- TbNi2Si2(112) surface (I4/mmm), without spin polarization: r²SCAN vacuum work function 4.3 eV
- half-Heusler zirconium nickel tin(100) surface, without spin polarization: r2SCAN+rVV10 vacuum work function 3.9 eV
- SrSn(111) surface (Cmcm): r²SCAN vacuum work function 3.4 eV
- Ca3NPo(211) surface (Pm-3m): r2SCAN+rVV10 vacuum work function 2.7 eV
- dinickel phosphide (Ni2P) (Fm-3m), (110) surface, without spin polarization: PBE vacuum work function 4.8 eV
- SmRh(111) surface (Pm-3m): PBE vacuum work function 3.2 eV
- La2RhIr(111) surface (Fm-3m), another termination: r2SCAN+rVV10 vacuum work function 2.8 eV
- Ir2Be(112) surface (I4/mcm): PBE vacuum work function 5.2 eV
- ScHfOs2(311) surface (Fm-3m): r²SCAN vacuum work function 3.5 eV
- Hf3Nb2B6 (Cmmm), (131) surface: r²SCAN vacuum work function 4.0 eV
- CsScF3(10-11) surface (R-3m): r2SCAN+rVV10 vacuum work function 1.7 eV
- B2 ScAg(110) surface (Pm-3m): PBE vacuum work function 3.6 eV
- HfTiSe(001) surface (P4/nmm): r2SCAN+rVV10 vacuum work function 3.8 eV
- Ca3Al2Si6(11-20) surface (P-3m1): r²SCAN vacuum work function 4.0 eV
- Pt5Si2(114) surface (I4/mcm): r²SCAN vacuum work function 5.2 eV
- PrFeSi2 (P21/m), (100) surface: r²SCAN vacuum work function 3.0 eV